DFT results

the ZrSe3/Bi2Te2S vdW heterojunction was studied in r2SCAN+rVV10 with HSE06 band edges, where its conduction band discontinuity ΔEc (positive if higher in ZrSe3) equals 0.342 eV. SrTiSi2O7 in Cmcm was studied in r²SCAN, where its mass per unit volume equals 3.68 g cm⁻³, its energy above the convex hull of competing phases equals 13 meV atom⁻¹ and its cohesive energy per atom equals 6.46 eV/atom. Within r2SCAN+rVV10, HoHg(110) deposited on Nb5Se4(110) is found to have a work per unit area to separate the interface into two free surfaces of 1.71 J/m², a shortest film–substrate distance of 2.77 Å and a contact potential difference of 0.147 eV. Within r2SCAN+D4, hexagonal GeSb4Te7 is found to have a bulk modulus B0 of 31 GPa. Within r2SCAN+rVV10, TaMoN(001) deposited on Ba2ZrS4(001) is found to have a shortest film–substrate distance of 2.72 Å and an interface dipole potential step ΔV of -0.246 eV. Within r²SCAN, MnNi7 in Fm-3m is found to have a mass per unit volume of 8.92 g cm⁻³, an energy above the convex hull of competing phases of 17 meV atom⁻¹, a cohesive energy per atom of 4.56 eV/atom and a DOS at EF of 0.92 per eV per atom. Si(110) covered by Sr3Sn2O7(100) was studied in r2SCAN+rVV10 with HSE06 band edges, where its valence band discontinuity ΔEv (positive if higher in Sr3Sn2O7) equals -3.17 eV and its conduction band discontinuity ΔEc (positive if higher in Sr3Sn2O7) equals -0.160 eV. YPd3(111) deposited on RbLuO2(0001) was studied in r2SCAN+rVV10, where its shortest film–substrate distance equals 3.30 Å and its interface dipole potential step ΔV equals 2.81 eV. Within r2SCAN+rVV10, V3B4(112) deposited on body-centered cubic W(110) is found to have a work per unit area to separate the interface into two free surfaces of 5.73 J/m², a shortest film–substrate distance of 2.17 Å and a contact potential difference of -0.214 eV. Within r2SCAN+rVV10, Sn(110) deposited on Nb4N5(100) is found to have a work per unit area to separate the interface into two free surfaces of 1.41 J/m², a shortest film–substrate distance of 2.90 Å and a contact potential difference of 1.39 eV. BaF2(111) covered by Sb2S3(101), lattice match 3 was studied in r2SCAN+rVV10 with HSE06 band edges, where its valence band discontinuity ΔEv (positive if higher in Sb2S3) equals 3.38 eV and its conduction band discontinuity ΔEc (positive if higher in Sb2S3) equals -3.67 eV. Within r2SCAN+rVV10 with HSE06 band edges, P63/mmc Nb2GaC(10-10) on F-43m CdTe(110) (remark: this method failed a lab check: a barrier's change between two metals on one substrate) is found to have an n-type Schottky barrier of 0.0337 eV and a p-type Schottky barrier of 1.26 eV. Rh(111) on BeO(10−10) (wurtzite structure) was studied in r2SCAN+rVV10, where its equilibrium interfacial distance d0 equals 2.34 Å. the PtSe2/HfS2 vdW heterojunction was studied in HSE06 with r2SCAN's spin-orbit shift, where its calculated energy gap of HfS2 equals 2.01 eV and its calculated energy gap of PtSe2 equals 1.74 eV. the In0.3125Al0.3125Ga0.375As0.3125Sb0.6875–InAlAs (87.5% In) heterointerface on InAs(001) was studied in HSE06+SOC, where its conduction band discontinuity ΔEc (positive if higher in In0.875Al0.125As) equals -0.631 eV, its valence band discontinuity ΔEv (positive if higher in In0.3125Al0.3125Ga0.375As0.3125Sb0.6875) equals 0.400 eV, its calculated energy gap of In0.3125Al0.3125Ga0.375As0.3125Sb0.6875 equals 0.718 eV and its calculated energy gap of In0.875Al0.125As equals 0.487 eV. Within r2SCAN+rVV10, Ta3B2(100) deposited on SrCO3(001) (remark: this method failed a lab check: work of separation) is found to have a work per unit area to separate the interface into two free surfaces of 1.28 J/m².